Al5GaN5As [P1]
functional: r²SCAN+D3(BJ)-ATM
me*: 0.27 m_0

C6H10Cl4N4Sn [P-1]
functional: r²SCAN+rVV10
remark: doubtful
me*: 2.84 m_0

YBrClI [P-1]
functional: r²SCAN+D3(BJ)
me*: 1.28 m_0

chalcopyrite CuBSe2, under 6 GPa
functional: MS-PBEl
me*: 0.41 m_0

MgLa2TiO6 [R-3]
functional: hybrid DFT (HSE06)
remark: doubtful
me*: 2.26 m_0

Sr2CrF6 [Cmce]
functional: DFT-PBEsol
me*: 0.83 m_0

YOI [R-3m]
functional: rev-vdW-DF2
me*: 1.27 m_0

TlNbOBr4 [C2], (010) plane strained biaxially by +1.6%
functional: DFT (LDA)
me*: 0.75 m_0

SbInO3 [Pnma]
functional: DFT (r2SCAN)
me*: 0.69 m_0

BaMgAg2Nb2O8 [P-3]
functional: DFT (r2SCAN)
me*: 0.59 m_0

Al4BP5 [I-4m2]
functional: DFT (r2SCAN)
me*: 0.38 m_0

Cd3Be5S4Se4 [P3m1], under 12 GPa
functional: DFT (r2SCAN)
me*: 0.33 m_0

LiLa2FeO6 [R-3], +0.75% axial strain in the [0001] direction
functional: DFT (r2SCAN)
remark: not the ground state
me*: 1.51 m_0

C22H24Se4 [P-1]
functional: HSE06+D3(BJ)
remark: doubtful
me*: 4.47 m_0

rhombohedral In2O3, applied [1-100]–[11-20] shear of +2.25%
functional: r²SCAN+D4
me*: 0.19 m_0
measured: unstrained In2O3 (Ia-3): electron mass 0.3 m_e (density-of-states)

CsRbMgI4 [Cmcm]
functional: vdW-DF2
me*: 0.41 m_0

C2H6S2 [P2_12_12_1], applied [100]–[010] shear of +3%
functional: rVV10
remark: doubtful: the result may have an error that comes from the set-up or the analysis
me*: 1.53 m_0

In2Ga3P5 [Imm2], -1.6% biaxial strain in the (100) plane
functional: r²SCAN+D4
me*: 0.38 m_0

CS14 [R-3m], under 3 GPa
functional: mBEEF
remark: doubtful
me*: 2.05 m_0

Ca4SbBr5 [C2/m], +1.5% uniaxial strain along [010]
functional: DFT-PBEsol
me*: 0.46 m_0

SrLa2TiO6 [R-3], on the lattice of SrLa2SnO6
functional: DFT-PBEsol
me*: 1.90 m_0

PbBeZnSe3 [P3m1]
functional: GLLB-SC
me*: 0.62 m_0

SnTeS4 [P2/m], applied [100]–[010] shear of +1.5%
functional: GLLB-SC
me*: 0.50 m_0

MgLa2GeO6 [R-3], -2% biaxial strain in the (0001) plane
functional: DFT-PBEsol
me*: 1.38 m_0

Ga2STe2 [Imm2], +1.5% (100) biaxial strain, out-of-plane dimension fixed
functional: DFT-PBEsol
remark: doubtful
me*: 0.30 m_0

Ga2ScB3N6 [P-62m]
functional: rev-vdW-DF2
remark: doubtful: it relaxed to a cell whose proportions differ from the given one's by over 8%
me*: 0.61 m_0

CsRbReO4 [I-4]
functional: r²SCAN+rVV10
me*: 1.67 m_0

CaPb2O5 [C2/c]
functional: vdW-DF-cx
me*: 0.22 m_0

Na2TlAsO4 [I-42m], on the lattice of Na2TlPO4
functional: LAK
me*: 0.71 m_0

RuAsSe [P2_1]
functional: GLLB-SC
remark: doubtful
me*: 0.73 m_0

Mg4HgS2Te3 [Cm], in the unit cell of Cd4HgS2Te3
functional: DFT-PBEsol
me*: 0.17 m_0

MgCN2 [P6_3/mmc]
functional: TASK
me*: 0.80 m_0